Task: estimate the r²SCAN result for P_Si + H near the Al2O3/Si(001) interface (3.2 Å into the Si from interface 1, the upper (001) face of Si against Al2O3) (remark: one site in one model; includes a wider rearrangement of the stack; the passivant doesn't stay bonded at the defect; not checked against measurements).
Answer: energy released on trapping interstitial hydrogen from 7.9 Å inside the silicon (positive if bound, Fermi energy at the silicon valence band top) 0.04 eV, energy released on capture of an interstitial H atom from 7.9 Å inside the Si with the Fermi level midway between the VBM and CBM of Si 0.80 eV and binding energy Eb vs. H_i located 7.9 Å into the Si (EF at the Si CBM, positive = bound) 1.15 eV